DFT (r2SCAN) run on triclinic Zn₁₂SiGe₅O₂₄ [P1] finished: mean nearest-neighbour (NN) distance of germanium for a coordination number of 4 = 1.755 Å
rVV10 run on trigonal Ge₂As₂Te₅ [P-3m1], germanium-site tin, 1 in 8 finished: substitutional energy = -0.31 eV
MACE-MPA-0 (machine-learned potential) run on tetragonal ordered In₀.₈Ga₀.₂As [I-4] finished: lowest optical-branch frequency at the BZ center (negative for an imaginary mode) = 61.88 cm⁻¹
DFT-PBEsol run on orthorhombic ordered In₀.₅Ga₀.₅Sb [Pmn2₁], (100) slab, 11.1 Å film finished: E_vac − E_VBM = 4.51 eV
r2SCAN+rVV10 run on orthorhombic SrGaP (strontium gallium phosphide) [Pnma], (110) slab, 7.7 Å film finished: workfunction = 3.13 eV
hybrid DFT (HSE06) run on moncheite (PtTe₂), tellurium-site tin, 1 in 18 finished: DOS within ~0.4 eV of EF = 0.241 states/eV per atom
mBEEF run on tetragonal La₂Ir₄ZnGe₃ (lanthanum iridium zinc germanide) [P-4m2] finished: DOS within ~0.4 eV of EF = 0.521 states/eV per atom
HSE06+D3 run on CdI2-type SiS2 [P-3m1] finished: theoretical direct gap Eg,dir = 2.911 eV
PBEsol+D3(BJ) run on rhombohedral SbInSeTe₂ [R3m], ultrathin sheet, 1 layer (remark: doubtful) finished: E_vac − E_VBM = 4.70 eV
DFT (r2SCAN) run on tetragonal ordered Hg₀.₅Zn₀.₅Se [I-42d], mercury-site copper, 1 in 10 finished: a = 5.909 Å, lattice parameter c = 11.61 Å, mean distance between the dopant and its 4 nearest neighbours = 2.429 Å, change in cell volume per atom = -1.905 %
DFT-PBEsol run on rhombohedral ordered HfAs₀.₅P₀.₅ [R3m], (11-20) slab, 7.3 Å film finished: DOS within ~0.2 eV of EF = 0.419 states/eV per atom
DFT (LDA) run on monoclinic Ga₂NP [Cm], (010) slab, 3.5 Å film finished: E_vac − E_VBM = 5.82 eV